Computed values

We ran rev-vdW-DF2 on a single W-for-Cu substitution 1.0 Å under the terminating Al plane of θ-CuAl<sub>2</sub>(001) and found that its W height above the topmost atoms of the clean surface is -0.83 angstrom, its off-site relaxation distance of tungsten is 0.15 angstrom, its closest tungsten–aluminum contact distance is 2.57 angstrom, its closest tungsten–copper contact distance is 2.64 angstrom, its Bader net atomic charge Q(W) is -2.95 e and its maximum relaxation distance of any host atom is 0.52 angstrom. We ran rev-vdW-DF2 on W in place of one Si atom in the top plane of the Si-terminated CoSi2(111) surface (W relaxes off the site) and found that its W height above the topmost atoms of the clean surface is -2.05 angstrom, its off-site relaxation distance of tungsten is 2.05 angstrom, its closest tungsten–silicon contact distance is 2.46 angstrom, its closest tungsten–cobalt contact distance is 2.59 angstrom, its Bader net atomic charge Q(W) is 0.32 e and its maximum relaxation distance of any host atom is 0.31 angstrom.